r²SCAN+U and HSE06 gives PtNi2F8 (C2/m, no. 12) a highest polar longitudinal frequency of 654 cm-1. r2SCAN gives ScSrPO (Pmc2_1, no. 26) a highest polar longitudinal frequency of 625 cm-1. r²SCAN+rVV10 and HSE06 gives CuZrF6·4H2O (P2_1/c, no. 14) a highest polar longitudinal frequency of 3577 cm-1. r2SCAN predicts that Ba(BF4)2 (R-3m) has a highest polar longitudinal frequency of 1233 cm-1. r²SCAN+U and HSE06 predicts that FeYTeO6 (P-31c, no. 163) has a highest polar longitudinal frequency of 742 cm-1. r2SCAN gives HfMgF6 (Fm-3m, no. 225) (remark: has imaginary modes) a highest polar longitudinal frequency of 646 cm-1. r2SCAN predicts that Y3ONS2 (C2/m, no. 12) has a highest polar longitudinal frequency of 691 cm-1. r²SCAN and HSE06 predicts that NaO2 (sodium superoxide) (Pnnm, no. 58) has a highest polar longitudinal frequency of 339 cm-1. r2SCAN gives ordered Mg0.5Hg0.5O (C2/c, no. 15) a highest polar longitudinal frequency of 702 cm-1. r²SCAN+U and HSE06 predicts that eveite Mn2AsO5H has a highest polar longitudinal frequency of 3752 cm-1. r²SCAN+U and HSE06 gives Fe4NiCuO8 (C2/m, no. 12) a highest polar longitudinal frequency of 721 cm-1. r²SCAN+U and HSE06 predicts that CrSO4F (C2/c, no. 15) has a highest polar longitudinal frequency of 1270 cm-1. r2SCAN predicts that Ba4SrF10 (I4/m) has a highest polar longitudinal frequency of 349 cm-1. r²SCAN and r²SCAN+rVV10 gives CdHg2MgSe4 (I-42m, no. 121) a highest polar longitudinal frequency of 294 cm-1. r²SCAN and HSE06 gives WCuBa2O6 (I4/mmm, no. 139) a highest polar longitudinal frequency of 745 cm-1. r2SCAN predicts that Ba4B2ON4 (Cmce, no. 64) has a highest polar longitudinal frequency of 1746 cm-1. r²SCAN and HSE06 predicts that TiMnLa2S6 (P2_1/c, no. 14) has a highest polar longitudinal frequency of 392 cm-1. r²SCAN and HSE06 gives Cu2As2O7 (copper pyroarsenate) (C2/c, no. 15) a highest polar longitudinal frequency of 981 cm-1. r2SCAN predicts that SnHfCa2N4 (P2/m, no. 10) has a highest polar longitudinal frequency of 619 cm-1. r2SCAN gives Mg3PtO2(BO3)2 (C2/m) a highest polar longitudinal frequency of 1504 cm-1. r2SCAN predicts that KNa3WO5 (C2/m) has a highest polar longitudinal frequency of 858 cm-1. r2SCAN predicts that yavapaiite-type BaGeP2O8 has a highest polar longitudinal frequency of 1221 cm-1. r²SCAN and HSE06 gives FeSr2N2 (C2/m, no. 12) a highest polar longitudinal frequency of 674 cm-1. r2SCAN gives Ga2InN3 (Cmc2_1, no. 36) a highest polar longitudinal frequency of 704 cm-1.